compound, symmetry, case, method, remark, "highest potential energy of any trajectory frame, referenced to the ideal crystal [eV]"
Si3N4, -, "recoiling N atom, β-Si3N4 structure, on a threefold axis, bonded to 3 Si, 182-atom cell at 0 K, kicked along [-0.73 0.22 0.51 1], 40° from pointing at a bonded neighbour, on a line that passes 0.4 Å from the Si atom 4.3 Å ahead, one trajectory after a recoil of 15.7 eV", HSE06 on r2SCAN geometries, not checked against measurements, 13.06
MgO, "Fm3̄m, #225", "Mg primary knock-on atom (PKA), bonded to 6 O, 184-atom cell at 0 K, kicked along [0.39 -0.47 -1], 32° from pointing at a bonded neighbour, on a line that passes 1.1 Å from the O atom 1.8 Å ahead, one trajectory after a recoil of 61.6 eV", r²SCAN, not checked against measurements, 44.43